Crystal  Case  Functional  Remark  Result
O vacancy with 2 added F atoms near the amorphous SiO2/amorphous InGaZnO4 interface  z = 1.6 Å into amorphous SiO2, with z = 0 at interface 1  HISS  one site in one model; not checked against measurements  energy required to remove 2 F as free atoms, with the charge staying at 0 10.34 eV; Eb relative to 2 free F atoms (positive if bound), EF at the VBM of a-InGaZnO4 2.77 eV; energy released on binding 2 free F atoms, for EF at mid-gap of amorphous InGaZnO4 6.32 eV; total binding energy with respect to 2 isolated F atoms (positive = stable), Fermi level at the a-InGaZnO4 conduction band edge 9.87 eV
an O vacancy with added 2 F near the interface of amorphous HfO2 on amorphous InGaZn4O7  0.9 Å into the amorphous InGaZn4O7 from interface 2  HSE06  one site in one model; a nearby site is lower; a lower state of another sort isn't counted; a lower structure may be missing; not checked against measurements  Eb relative to 2 free F atoms (positive if bound), EF at the VBM of a-InGaZn4O7 6.00 eV; energy released on binding 2 free F atoms, for EF at mid-gap of amorphous InGaZn4O7 8.48 eV
an O vacancy with added 2 F near the interface of amorphous Al2O3 on amorphous InGaZnO4  2.4 Å into the amorphous InGaZnO4 from interface 1  HSE06  one site in one model; a nearby site is lower; a lower state of another sort isn't counted; a lower structure may be missing; not checked against measurements  Eb relative to 2 free F atoms (positive if bound), EF at the VBM of a-InGaZnO4 4.63 eV; energy released on binding 2 free F atoms, for EF at mid-gap of amorphous InGaZnO4 7.25 eV; total binding energy with respect to 2 isolated F atoms (positive = stable), Fermi level at the a-InGaZnO4 conduction band edge 9.88 eV
O vacancy with 2 added F atoms near the amorphous Al2O3/amorphous In3GaZn2O8 interface  z = 5.2 Å into amorphous Al2O3, with z = 0 at interface 1  r²SCAN  one site in one model; not checked against measurements  energy required to remove 2 F as free atoms, with the charge staying at 0 12.60 eV
O vacancy with 2 added F atoms near the amorphous HfO2/amorphous In2O3 interface  z = 5.4 Å into amorphous HfO2, with z = 0 at interface 1  HISS  one site in one model; not checked against measurements  energy required to remove 2 F as free atoms, with the charge staying at 0 11.94 eV
an O vacancy with added 2 F near the interface of amorphous Al2O3 on amorphous InGaZn4O7  1.0 Å into the amorphous InGaZn4O7 from interface 1  r²SCAN  one site in one model; a lower structure may be missing; not checked against measurements  Eb relative to 2 free F atoms (positive if bound), EF at the VBM of a-InGaZn4O7 6.57 eV; energy released on binding 2 free F atoms, for EF at mid-gap of amorphous InGaZn4O7 7.89 eV; total binding energy with respect to 2 isolated F atoms (positive = stable), Fermi level at the a-InGaZn4O7 conduction band edge 9.21 eV